When Ga substituting for In (site 1 of 2) in CuZn3InS5 (P1) (1 in 4) is calculated with DFT-HSE06, the calculated widest gap near the Fermi level is 2.296 eV and the calculated gap between filled and empty levels is 2.296 eV.
When Li2TiN2 (P-3m1, #164) is calculated with r2SCAN+SOC, the calculated widest gap near the Fermi level is 1.206 eV and the calculated gap between filled and empty levels is 1.206 eV.
We ran DFT-PBEsol on a neutral O vacancy (V_{O}) (next to 3 Mg and 3 Ni) in Mg5Ni3O8 (R-3m, #166) (supercell size: 32 atoms) and found that its calculated widest gap near the Fermi level is 0.482 eV.
Experimentally, undoped PtS2 (P-3m1) has a band gap of 0.95 eV (layer-type structure). We ran DFT-HSE06 on a Na-on-Pt substitution (Na_{Pt}) in 1T-platinum disulfide (site fraction 1/9) and found that its calculated widest gap near the Fermi level is 0.464 eV and its calculated gap between filled and empty levels is 0.000 eV.